First-principles data

tantalum disulfide (TaS2), atomically thin sheet | DFT-PBE | average DOS within approximately ±0.2 eV of the Fermi level 0.743 states/eV per atom
PbGeSe2Te, atomically thin sheet, 2L, θ = 180°, Se atop Te | r²SCAN+SOC | average DOS within approximately ±0.2 eV of the Fermi level 0.602 states/eV per atom
ZrSeTe, atomically thin sheet | PBE+D3(BJ) | average DOS within approximately ±0.2 eV of the Fermi level 0.264 states/eV per atom
tin ditelluride (SnTe2), atomically thin sheet, 2L, θ = 180°, Te atop Sn | PBE+D3(BJ) (remark: doubtful) | average DOS within approximately ±0.2 eV of the Fermi level 0.482 states/eV per atom
niobium disulfide (NbS2), atomically thin sheet, bilayer, parallel stacking, S over S | DFT (r2SCAN) | average DOS within approximately ±0.2 eV of the Fermi level 0.827 states/eV per atom
Ge2P2Te, atomically thin sheet | PBE+D3(BJ) | average DOS within approximately ±0.2 eV of the Fermi level 0.371 states/eV per atom
chromium diselenide (CrSe2), atomically thin sheet, bilayer, parallel stacking, Se over Cr | DFT (LDA) | average DOS within approximately ±0.2 eV of the Fermi level 0.819 states/eV per atom | spin polarization ratio near the Fermi energy 84.61 % | maximum atom-resolved spin moment 2.292 Bohr magnetons
GeGaSbTe4, atomically thin sheet, bilayer, parallel stacking, Te over Sb | DFT (LDA) (remark: doubtful) | average DOS within approximately ±0.2 eV of the Fermi level 0.670 states/eV per atom